Calculated properties

Within r²SCAN, tetragonal MgHgSe₂ (#122) is found to have a calculated Kane energy E_P of the lowest direct interband transition of 2.65 eV.
Within r²SCAN, defect chalcopyrite CdAl2Te4 (I-4) is found to have a calculated Kane energy E_P of the lowest direct interband transition of 3.61 eV.